MoTe₂, 2D sheet, bilayer, one layer rotated by 180°, Te directly above Te; LDA; electron affinity 4.04 eV
GaAlAs₂ (No. 8); PBEsol; energy of formation -0.37 eV per atom